r²SCAN predicts that Hf₂NbAl (space group P4/mmm) has a bulk modulus K of 121 GPa.
r2SCAN+rVV10 predicts that LiZn₂InTe₄ (space group I4̄2m) has a bulk modulus K of 39 GPa.
r²SCAN predicts that GdNi₃ (space group R3̄m) has a bulk modulus K of 139 GPa.
r2SCAN+U predicts that CaLaCrVO6 (space group Pc) has a bulk modulus K of 190 GPa.
r²SCAN gives BaMgO₂ (space group P3₁21) a bulk modulus K of 86 GPa.
r²SCAN gives KPtAg (space group Imma) a bulk modulus K of 73 GPa.
r²SCAN predicts that TaMnPd₆ (space group P4/mmm) has a bulk modulus K of 181 GPa.
r²SCAN gives Hf₅C₄N (space group C2/m) a bulk modulus K of 253 GPa.
r²SCAN predicts that Sc2AlN (space group C2/c) has a bulk modulus K of 110 GPa.
r2SCAN+U predicts that PtVO4 (space group Cmmm) has a bulk modulus K of 265 GPa.
r²SCAN gives TmFe₂Si₂ (space group I4/mmm) a bulk modulus K of 134 GPa.
r2SCAN+U+rVV10 predicts that LaMoO₃ (space group Pnma) has a bulk modulus K of 182 GPa.
r²SCAN gives Y2CS (space group R-3m) a bulk modulus K of 110 GPa.
r2SCAN+rVV10 predicts that aluminium antimonide (space group P6₃/mmc) has a bulk modulus K of 69 GPa. Measurements on AlSb (F-43m) find a bulk modulus of 58.17 GPa.
r²SCAN predicts that Mn2Pd5Cu (space group I4/mmm) has a bulk modulus K of 161 GPa.
r²SCAN gives Pt₃Si (space group Pnma) a bulk modulus K of 221 GPa.
r²SCAN gives ScZrRhSi₂ (space group C2/m) a bulk modulus K of 151 GPa.
r²SCAN predicts that Sr₃BiO₆ (space group R3̄) has a bulk modulus K of 84 GPa.
r²SCAN gives La2Ni3Ga (space group P63/mmc) a bulk modulus K of 85 GPa.
r2SCAN+U gives pseudobrookite-type magnesium dititanate a bulk modulus K of 177 GPa. Experiment gives MgTi2O5 (Cmcm) a bulk modulus of 165 GPa (karrooite (pseudobrookite type), ordered cations, K' fixed at 4, high-pressure X-ray diffraction).
r²SCAN gives UOsGa₃ (space group Pm3̄m) a bulk modulus K of 140 GPa.
r²SCAN predicts that Ti₃Ta₂B₆ (space group Cmmm) has a bulk modulus K of 260 GPa.
r2SCAN+rVV10 gives cubic Laves phase LaAl2 (space group Fd-3m) a bulk modulus K of 71 GPa. In the lab, it shows a bulk modulus of 69 GPa.
r²SCAN gives Sc₃Zn₃O (space group Fd3̄m) a bulk modulus K of 111 GPa.